Computed values

1. C1 N5 Ti6 (space group C2/m, no. 12): DFT-r2SCAN enthalpy of formation -1.85 eV per atom
2. ordered Na₀.₅Li₀.₅Ta₀.₅Nb₀.₅O₃ (space group R3, no. 146), +1.2% uniaxial deformation along [0001]: DFT-PBE atomic volume 12.6 A^3/atom
3. MgZnSn2O6 (space group R3): MACE-MPA-0+D3(BJ) (machine-learned potential) elastic constant C44 51.56 GPa, Poisson's ratio ν_H in the Hill approximation 0.323, polycrystalline P-wave velocity 6.333 km s⁻¹, shear sound speed (polycrystalline) 3.241 km s⁻¹, Debye temperature from elastic constants 478.2 K
4. ordered Ga₀.₅Al₀.₅P (space group P-4m2, no. 115), cell parameters taken from GaAlAs₂: DFT-PBEsol mean nearest-neighbor separation 2.456 angstrom, average of the 4 shortest interatomic distances from the P site 2.456 angstrom